First-principles data

formula; case; functional; Ge–Ge distance to the leaving group [angstrom]
Ge(OH)F₂–GeH₃ in an aqueous environment; dash indicates the target bond, before onset of attack; B3LYP-D4/C-PCM; 2.448